hybrid DFT (HSE06) predicts that AlBP2 (P3m1) has a theoretical band gap Eg of 1.25 eV.

hybrid DFT (HSE06) predicts that moganite (silica) (+1.5% biaxial strain in the (010) plane) has a theoretical band gap Eg of 7.65 eV. Experimentally, unstrained SiO2 (phase not stated) has a band gap of 9.0 eV (indirect).

HISS predicts that PtLaSbO6 (P312) has a theoretical band gap Eg of 5.26 eV.

DFT (r2SCAN) predicts that magnesium selenide (MgSe) (R3m) (+3% uniaxial strain along [1-100]) has a theoretical band gap Eg of 3.23 eV. As measured, unstrained MgSe (zinc blende, F-43m) has a band gap of 4.05 eV (300 K).

HISS gives ZnCoZr (Cmcm) (-1.6% uniaxial strain along [001]) a theoretical band gap Eg of 0.00 eV.

SCAN+rVV10 predicts that AlB2-type ZrB2 (P6/mmm) (-2.4% uniaxial strain along [1-100], other dimensions held) has a theoretical band gap Eg of 0.00 eV.

hybrid DFT (HSE06) predicts that PbB2SnO6 (R-3) has a theoretical band gap Eg of 4.91 eV.

DFT (PBEsol) predicts that CdBaOSe (P6_3mc) (+1.5% biaxial strain in the (0001) plane, other dimensions held) has a theoretical band gap Eg of 1.49 eV.

r2SCAN+SOC gives Ta3P5 (Cmcm) (-1.5% biaxial strain in the (010) plane) a theoretical band gap Eg of 0.00 eV.

DD-RSH-CAM predicts that TlK2AsCl6 (R3) (-0.8% biaxial strain in the (11-20) plane) has a theoretical band gap Eg of 4.12 eV.

DFT (r2SCAN) gives tricalcium silicate (Ca3SiO5) (P-43m) (on the lattice of Ca3GeO5) a theoretical band gap Eg of 3.80 eV.

DD-RSH-CAM gives Rb2AcBiS4 (P2/m) (at 4 GPa) a theoretical band gap Eg of 3.15 eV.